First-principles data

Boltzmann equation in PET-MAD (on a structure that the potential relaxed and DFT didn't) gives anatase-type ZrO2 in I41/amd (temperature: 600) a mean phonon thermal conductivity κph at 600 K from the Peierls-Boltzmann equation with a learned interatomic potential of 4.70 W/(m·K), a lattice thermal conductivity (LTC) along the highest-LTC direction, MLFF-based BTE, 600 K of 5.50 W/(m·K), a κL along the lowest-κ direction at 600 K (MLIP, BTE) of 3.10 W/(m·K), a max-to-min anisotropy ratio of the phonon thermal conductivity at 600 K from BTE calculations with a machine-learned force field of 1.78, a κL,avg (600 K, isotopically pure, BTE, MLIP) of 4.70 W/(m·K) and a MLIP-predicted mean relative line width of the phonon modes at 600 K from the Peierls-Boltzmann equation of 6.2 %.
Boltzmann equation in PET-MAD (on a structure that the potential relaxed and DFT didn't) gives tetragonal lanthanum vanadate (temperature: 600) a mean phonon thermal conductivity κph at 600 K from the Peierls-Boltzmann equation with a learned interatomic potential of 3.40 W/(m·K), a lattice thermal conductivity (LTC) along the highest-LTC direction, MLFF-based BTE, 600 K of 4.60 W/(m·K), a κL along the lowest-κ direction at 600 K (MLIP, BTE) of 2.80 W/(m·K), a max-to-min anisotropy ratio of the phonon thermal conductivity at 600 K from BTE calculations with a machine-learned force field of 1.63, a κL,avg (600 K, isotopically pure, BTE, MLIP) of 3.40 W/(m·K) and a MLIP-predicted mean relative line width of the phonon modes at 600 K from the Peierls-Boltzmann equation of 5.0 %.
Boltzmann equation in PET-MAD (on a structure that the potential relaxed and DFT didn't) gives rhombohedral lanthanum aluminate (temperature: 600) a mean phonon thermal conductivity κph at 600 K from the Peierls-Boltzmann equation with a learned interatomic potential of 6.60 W/(m·K), a lattice thermal conductivity (LTC) along the highest-LTC direction, MLFF-based BTE, 600 K of 7.00 W/(m·K), a κL along the lowest-κ direction at 600 K (MLIP, BTE) of 6.40 W/(m·K), a max-to-min anisotropy ratio of the phonon thermal conductivity at 600 K from BTE calculations with a machine-learned force field of 1.10, a κL,avg (600 K, isotopically pure, BTE, MLIP) of 6.60 W/(m·K) and a MLIP-predicted mean relative line width of the phonon modes at 600 K from the Peierls-Boltzmann equation of 4.6 %.
Boltzmann equation in PET-MAD, on a structure that the potential relaxed and DFT didn't predicts that LiNbO3-type magnesium titanate (temperature: 600) has a mean phonon thermal conductivity κph at 600 K from the Peierls-Boltzmann equation with a learned interatomic potential of 6.44 W/(m·K), a lattice thermal conductivity (LTC) along the highest-LTC direction, MLFF-based BTE, 600 K of 6.71 W/(m·K), a κL along the lowest-κ direction at 600 K (MLIP, BTE) of 5.91 W/(m·K), a max-to-min anisotropy ratio of the phonon thermal conductivity at 600 K from BTE calculations with a machine-learned force field of 1.14, a κL,avg (600 K, isotopically pure, BTE, MLIP) of 6.47 W/(m·K) and a MLIP-predicted mean relative line width of the phonon modes at 600 K from the Peierls-Boltzmann equation of 3.2 %.